Simulation summary

MnMoSb₂ [P2₁/m, No. 11]
functional: r2SCAN+rVV10
crystallographic density Dx: 8.17 g cm⁻³
energy above the lowest-energy combination of other phases: 86 meV atom⁻¹
E_coh per atom: 3.81 eV/atom
electronic density of states at the Fermi level N(EF): 0.23 per eV per atom

ZrOSe [P4/nmm, No. 129]
functional: r2SCAN+rVV10
formation energy per atom: -2.7 eV/atom

CuMnSiO4 [F222]
functional: r2SCAN+U
magnetization M: 0.0 μB per atom

Ti2VO6 [P21/c]
functional: r2SCAN+U
formation energy per atom: -3.0 eV/atom